DFT results

We ran HSE06 on monoclinic Sc$_{6}$In$_{3}$PN$_{2}$ (C2/m) and found that its calculated E$_{g}$ is 0.00 eV.